{"compound": "half-Heusler ScAuSn", "space_group": "F4̄3m", "method": "DFT-HSE06", "calculated band gap E_g [eV]": 0.32}